Simulation summary

When the point defect Pd_i in m-O2Zr is calculated with r²SCAN, the palladium Bader net charge at a total defect charge of +4 is 1.34 e, the palladium Bader net charge at a total defect charge of +3 is 1.06 e, the palladium Bader net charge at a total defect charge of +2 is 0.78 e and the palladium Bader net charge at a total defect charge of 0 is 0.08 e.
We ran r²SCAN on the point defect Pd_i in AlN and found that its palladium Bader net charge at a total defect charge of +4 is 0.67 e, its palladium Bader net charge at a total defect charge of +3 is 0.44 e, its palladium Bader net charge at a total defect charge of +2 is 0.22 e, its palladium Bader net charge at a total defect charge of +1 is -0.11 e, its palladium Bader net charge at a total defect charge of 0 is -0.54 e and its palladium Bader net charge at a total defect charge of -2 is -0.76 e.
When Pd on In's site in zinc-blende InP (F-43m) is calculated with r2SCAN+rVV10 (remark: this charge state isn't settled), the palladium Bader net charge at a total defect charge of +1 is 0.01 e and the palladium Bader net charge at a total defect charge of -1 is -0.01 e.
We ran r2SCAN+rVV10 on interstitial Pd in zinc-blende InAs (F-43m) and found that its palladium Bader net charge at a total defect charge of 0 is -0.33 e.
We ran r²SCAN on Pd on Ga's site in alpha-Ga2O3 (R-3c) (remark: this charge state isn't settled) and found that its palladium Bader net charge at a total defect charge of +2 is 1.59 e.
When the point defect Pd_i in o-HfO2 (Pca21, No. 29) is calculated with r²SCAN, the palladium Bader net charge at a total defect charge of -4 is -0.68 e.
We ran r²SCAN on Pd on Sn's site in rutile SnO2 (P42/mnm) and found that its palladium Bader net charge at a total defect charge of +1 is 1.68 e and its palladium Bader net charge at a total defect charge of 0 is 1.59 e.
When the point defect Pd_i in romarchite (OSn) is calculated with r2SCAN+rVV10, the palladium Bader net charge at a total defect charge of 0 is -0.64 e.
When interstitial Pd in bixbyite In2O3 (Ia-3) is calculated with r²SCAN, the palladium Bader net charge at a total defect charge of +4 is 1.27 e, the palladium Bader net charge at a total defect charge of +3 is 1.02 e, the palladium Bader net charge at a total defect charge of +2 is 0.81 e, the palladium Bader net charge at a total defect charge of +1 is 0.46 e and the palladium Bader net charge at a total defect charge of 0 is 0.14 e.